LDA gives GeSe₂ in No. 140 (on the lattice of PbSe2) (remark: doubtful: differences from other cells or methods may come from unequal k-meshes, smearings or other settings; without LO-TO splitting) a highest zone-center phonon of 218 cm-1.

PBEsol predicts that Sn2SeS3 in R-3m (-2.4% biaxial strain in the (0001) plane) (remark: without LO-TO splitting) has a highest zone-center phonon of 312 cm-1.